Calculated properties

formula & space group & case & functional & remark & result \\
\hline
CuF12Pt2(016) surface & P-1, No. 2 & terminated by 2 F (out of CuF12Pt2) over PtF4 (out of CuF12Pt2), CuPtF8 (out of CuF12Pt2), CuPt2F10 (out of CuF12Pt2) and CuF12Pt2 & r2SCAN+rVV10 & The work function lies outside the usual range, so it may be wrong & on-site magnetic moment μ of the outermost Cu atoms 0.82 Bohr magnetons \\
Sr2Cu(BO3)2 & P21/c & (001) surface, ending in 2 O over SrB & r2SCAN & - & on-site magnetic moment μ of the outermost Cu atoms 0.57 Bohr magnetons \\
AlFe8(101) surface & I4/mmm, No. 139 & terminated by 3 Fe over Fe2Al & r2SCAN & - & on-site magnetic moment μ of the outermost Fe atoms 2.97 Bohr magnetons \\
Co2Ge2La(001) surface & I4/mmm, No. 139 & terminated by a half-occupied layer of La over Ge & r2SCAN & - & on-site magnetic moment μ of the outermost Co atoms 1.38 Bohr magnetons \\
Co2O11Se2V2(001) surface & P2_1/m, No. 11 & terminated by 2 O over Se & r2SCAN+U & - & on-site magnetic moment μ of the outermost Co atoms 2.62 Bohr magnetons \\
Ba2Ir3O9(100) surface & I23, No. 197 & terminated by a half-occupied layer of Ba over a half-occupied layer of O, a half-occupied layer of O, a half-occupied layer of Ba and IrO2 & r2SCAN & - & on-site magnetic moment μ of the outermost Ir atoms 0.17 Bohr magnetons \\
AgMnS2(110) surface & C2/m, No. 12 & terminated by S over AgMn & r2SCAN & - & on-site magnetic moment μ of the outermost Mn atoms 3.61 Bohr magnetons \\
FeMnSi2(100) surface & P2_1, No. 4 & terminated by Mn over Si & r2SCAN & - & on-site magnetic moment μ of the outermost Mn atoms 3.22 Bohr magnetons; on-site magnetic moment μ of the outermost Fe atoms 1.81 Bohr magnetons \\
tetragonal spinel copper manganite(110) surface & - & terminated by a half-occupied layer of Cu over 2 O & r2SCAN & - & on-site magnetic moment μ of the outermost Mn atoms 3.13 Bohr magnetons \\
Ca2MnO8Ta2(001) surface & C2/c, No. 15 & terminated by a half-occupied layer of O over 2 O, O, Ca2MnTa2, O, 2 O, 2 O and 2 O & r2SCAN+U & - & on-site magnetic moment μ of the outermost Mn atoms 4.11 Bohr magnetons \\
As2Cr2Sr(101) surface & I4/mmm, No. 139 & terminated by As over Cr & r2SCAN & - & on-site magnetic moment μ of the outermost Cr atoms 3.26 Bohr magnetons \\
Bi2CoO7S(010) surface & Pbcm, No. 57 & terminated by a half-occupied layer of O over Co & r2SCAN+U+rVV10 & - & on-site magnetic moment μ of the outermost Co atoms 2.41 Bohr magnetons \\